Calculations on AlAcN2 in I-42d, #122 with r2SCAN+rVV10 yield a volume of 14.9 Å3/atom.

Calculations on Ag2ScLa in Fm-3m, #225 with DFT-PBE yield a magnetic moment per atom of 0.00 μB per atom.